compound & symmetry & method & remark & magnetization M [μ_B/atom] \\
\hline
tetragonal AgPt2S3 & P4_2/mmc & r2SCAN & - & 0.00 \\
hexagonal PtIn2Te5 & P6_3mc & r2SCAN+rVV10 & - & 0.00 \\
hexagonal Zr4TaNbN6 & P-62m & r2SCAN & - & 0.00 \\
PtVO2 & Pm & r2SCAN+U & the magnetic order is undecided & 0.23 \\
monoclinic SrZnTe2 & P2_1/c & r2SCAN & - & 0.00 \\
Ruddlesden-Popper Ba2ZrO4 & I4/mmm & r2SCANh & - & 0.00 \\
YZn2MoO6 & Pc & r2SCAN & - & 0.00 \\
CrRuO5 & P4/n & HSE06+D3 & - & 0.00 \\
orthorhombic CdAlSbSe & Pca2_1 & r2SCAN+rVV10 & - & 0.00 \\
rhombohedral AlVO3 & R32 & HSE06 & - & 0.00 \\
orthorhombic CdTeO3 & Pnma & r2SCAN+rVV10 & - & 0.00 \\
monoclinic NbSe & P2_1/m & r2SCAN+rVV10 & - & 0.00 \\
orthorhombic AuHfTiO5 & Pbcn & r2SCAN+U & - & 0.00 \\
hexagonal BiCuInSe4 & P6_3/mmc & r2SCAN+rVV10 & - & 0.00 \\
monoclinic ZnBe2Si3N6 & Pm & r2SCAN & - & 0.00 \\
triclinic Ce3EuErN5 & P-1 & r2SCAN & 4f moments left out & 0.85 \\
orthorhombic YCu5S4 & Pna2_1 & r2SCAN+rVV10 & - & 0.00 \\
tetragonal Mn2TiO6 & P4_2/mnm & r2SCAN & - & 0.00 \\
Ti2VAl & P4/mmm & r2SCAN & - & 0.49 \\
Cu2WS7 & P21 & r2SCAN+D4 & - & 0.00 \\
tetragonal CuCl2 & I4_1/a & r2SCAN & - & 0.33 \\
CuPtS2 & Pmmm & r2SCAN+rVV10 & - & 0.00 \\
monoclinic Ge2S4F & C2/c & r2SCAN+rVV10 & - & 0.00 \\
TlMnO3 & Pnma & r2SCAN & - & 0.78 \\
monoclinic CrHf3N5 & P2_1/m & r2SCAN & - & 0.00 \\
orthorhombic NdPd3H4 & P2_12_12 & r2SCAN+rVV10 & 4f moments left out & 0.00 \\
monoclinic YNiNbO5 & C2/c & r2SCAN+U & - & 0.00 \\
ZnScN & I4/mmm & r2SCAN & - & 0.00 \\
Mg3Mn2N4 & I4/mmm & r2SCAN & - & 0.00 \\
hexagonal Sc4C2OCl2 & P6_3mc & r2SCAN & - & 0.00 \\
orthorhombic ordered Sc0.6In0.4N & Pnma & r2SCAN & - & 0.00 \\
monoclinic ScGaHfO5 & P2_1/m & r2SCAN & - & 0.00 \\